[HSE06] Zr3RuFe2 (P4/mmm), (101) facet, 12.0 Å film (remark: doubtful: it includes the strain energy of another functional's geometry): surface energy = 2.35 J/m2
[SevenNet-0+D3(BJ) (machine-learned potential)] CdHgSe2 (Cm): volume = 29.2 Å³/atom
[r2SCAN] Ga2Te5 (I4/m), Ta substituting for Ga, 1 in 8: substitution energy = 1.92 eV
[r2SCAN] ScPdZn4 (F-43m), neutral Sc vacancy, 24-atom cell (remark: doubtful): density of states within about 0.4 eV of the Fermi level = 0.419 states/eV per atom
[HSE06] KAuH3 (I4/mmm), Zn substitutional on Au (4-fold site), 1 in 8: calculated gap between filled and empty levels = 0.000 eV
[MACE-MPA-0 (machine-learned potential)] Ni2SnO4 (Fd-3m): bulk modulus = 173 GPa
[LDA] α-PbCl2-type manganese(II) fluoride, (001) facet, 10.3 Å film (remark: not the ground state; doubtful: the cells may differ in a second way, such as a distortion that only some of them made, so their differences needn't come from the stated change): calculated band gap = 1.38 eV [observed: bulk MnF2 (phase not stated): band gap 9.9 eV (polymorph uncertain)]
[r2SCAN+D3(BJ)] Sc6As5Te (C2/m), neutral Te on the As site (site 1 of 3), 36-atom cell, from the pure elements: formation energy = 0.62 eV
[rev-vdW-DF2] ordered Hf0.5Zr0.5As0.5P0.5 (P-3m1), (11-20) facet, 3.7 Å film: work function = 4.95 eV
[HSE06] Hf3Zr3PdSb2 (P31m), neutral Zr vacancy, 27-atom cell, from the pure elements (remark: doubtful: it includes the strain energy of another functional's geometry): formation energy = 3.30 eV
[HSEsol] NiAs-type AuSn, Pt substitutional on Au, 1 in 16: density of states within about 0.4 eV of the Fermi level = 0.292 states/eV per atom
[r2SCAN] Au2AgCuIn2 (P-4m2), neutral Cu self-interstitial, 24-atom cell, from the pure elements (remark: doubtful): formation energy = -0.13 eV
[rev-vdW-DF2] orthorhombic tin selenide (Pnma): hole mass (harmonic mean over directions) = 0.266 m_e [observed: hole mass 0.15 m_e (orthorhombic, density-of-states)]
[optB88-vdW] SrRuP (P4/nmm), neutral missing Sr atom, 24-atom cell, from the pure elements: formation energy = 2.37 eV
[PBEsol] K2AuAgO4 (Amm2), (010) facet, 6.4 Å film (remark: doubtful: the gap is so narrow that the bands may be crossed or inverted): calculated smallest direct gap = 0.476 eV
[r2SCAN] Ga2Ge2O7 (C2/m), Al substituting for Ge, 1 in 6: net spin moment of the cell = 1 μB, largest spin moment on one atom = 0.597 μB